First-principles data

B20 RuSi
functional: hybrid DFT (HSE06)
HSE06 Fermi surface complexity factor for electrons: 21.5
HSE06 conduction-band effective mass in the light-mass direction: 1.65 m_e
HSE06 electron effective mass along the heaviest direction: 1.65 m_e
minimum same-k energy spacing from the lowest conduction band to the next near the conduction band minimum in HSE06: 0.05 eV
assured HSE06 conduction-band complexity factor: 16.7
assured electron density-of-states effective mass (HSE06): 9.84 m_e

HgIn2O4 [Fd-3m, no. 227]
functional: DFT (r2SCAN)
ρ: 8.22 g/cm³
energy above the convex hull of competing phases: 23 meV/atom
atomisation energy per atom: 3.79 eV/atom

V2NH [R-3m]
functional: DFT-PBEsol
cell volume per atom: 7.9 Å³ per atom

GeLa3N [Pm-3m, no. 221]
functional: r2SCAN, from the optical spectrum
Drude plasma energy ħω_p: 4.40 eV

Ag5Au4Sn [P-1], (201) surface
functional: DFT (r2SCAN)
work function Φ: 4.67 eV

ScCu4Hg [F-43m]
functional: DFT (r2SCAN)
ρ: 9.73 g/cm³
energy above the convex hull of competing phases: -53 meV/atom
atomisation energy per atom: 3.57 eV/atom
DOS at the Fermi level: 0.50 per eV per atom

Ti2Al3 [P4/m]
functional: isotropic Eliashberg theory in r2SCAN
Tc (isotropic Migdal–Eliashberg): 0.0 K

BaPb3 [R-3m, no. 166]
functional: DFT (r2SCAN)
cell volume per atom: 34.2 Å³ per atom

wurtzite MgSe
functional: hybrid DFT (HSE06)
theoretical E_gap: 3.68 eV
expt.: MgSe (zincblende, F-43m): band gap 4.0 eV

In4Lu3NiRh [P-6, no. 174]
functional: r2SCAN+rVV10
net magnetic moment μ: 0.00 μB per atom

CuAlSeS [I212121]
functional: derived from AMSET without the carriers' screening of phonons (r2SCAN's bands fitted to HSE06's, with spin-orbit coupling), and from the phonons' Boltzmann equation (r2SCAN)
figure of merit zT at 600 K and optimal hole doping, with κl scaled from its 300 K value: 0.339

W3CrB4 [Amm2]
functional: DFT (r2SCAN)
maximum on-site magnetic moment: 1.83 μB
saturation magnetisation μ_0M_s: 0.27 T
magnitude of the spin polarisation of the Fermi-level density of states: 4 %
energy change from FM to the most stable non-FM ordering: 10 meV per magnetic atom

MgSiO3 post-perovskite [Cmcm]
functional: hybrid DFT (HSE06)
theoretical minimum direct band gap: 7.03 eV
expt.: MgSiO3 (enstatite, Pbca): band gap 8.8 eV (300 K, normal-incidence specular reflectance)

ordered Mg1.5Zn0.5Au [P-3m1, no. 164], (11-20) surface plane
functional: DFT (r2SCAN)
γ_surf: 0.87 J/m2

Ge2NiSr [Cmcm, no. 63], start: PBEsol
functional: G0W0@PBEsol
electron lifetime at 2 eV (G0W0 on PBEsol): 7.0 fs
electron λ_inel (2 eV, G₀W₀ on PBEsol): 4.4 nm
hole lifetime at 2 eV (G0W0 on PBEsol): 3.8 fs
PBEsol+G₀W₀ inelastic mean free path (IMFP) of 2 eV holes: 0.5 nm
electron λ_inel (5 eV, G₀W₀ on PBEsol): 1.3 nm

O4SnTi [P-42_1m, no. 113], temperature: 300
functional: Boltzmann equation in r2SCAN+U
r2SCAN+U BTE lattice thermal conductivity κ_lat at 300 K, averaged over x, y and z: 10.91 W/m-K
lowest directional κL at 300 K (r2SCAN+U, phonon BTE): 10.63 W/m-K
lattice thermal conductivity anisotropy κ_max/κ_min at 300 K (r2SCAN+U, BTE): 1.08
r2SCAN+U BTE mode-averaged phonon linewidth normalized by frequency at 300 K: 2.40 %
wave-like tunneling fraction of the lattice thermal conductivity at 300 K from the Boltzmann transport equation with r2SCAN+U: 5.45 %

ordered Ga0.5Al0.5Sb [R3m, no. 160], (11-20) surface plane
functional: DFT (r2SCAN)
IP: 4.89 eV

In2SiO5 [I41/amd]
functional: DFT (r2SCAN)
max. principal κL (300 K, BTE, r2SCAN): 12.34 W/m-K

AgIn3Zr4 [I4/mmm, no. 139]
functional: DFT (r2SCAN)
cell volume per atom: 21.4 Å³ per atom

InTe [R3m, no. 160]
functional: a fit to the RPA's screening (on r2SCAN's bands)
range-separation parameter μ: 1.14 Å⁻¹

FeGeSc [P-62m, no. 189]
functional: DFT (r2SCAN)
ρ: 5.88 g/cm³
energy above the convex hull of competing phases: 21 meV/atom
atomisation energy per atom: 4.76 eV/atom
DOS at the Fermi level: 0.25 per eV per atom

In2NiY [Cmcm, no. 63]
functional: r2SCAN+rVV10
second-highest principal plasma energy divided by the highest: 0.82
solar absorptance of a flat surface: 45 %
T_vis (daylight, 200 nm thick film): 0.00 %
plasmonic FOM (−Re ε/Im ε) at 555 nm: 0.04
reflectance (555 nm): 52 %
difference in reflectivity between polarization directions at a wavelength of 555 nm: 15 points

BaCu2Sn2 [C2/m, no. 12]
functional: vdW-DF-cx
net magnetic moment μ: 0.00 μB per atom

chalcopyrite AgAlSe2 [I-42d], gap: HSE06, wavelength: 193, period: 100, width: 30, height: 250
functional: r2SCAN+rVV10 with the gap of HSE06, with independent particles
index of refraction of the film at 193 nm: 2.40
extinction coefficient k of the film at 193 nm: 1.55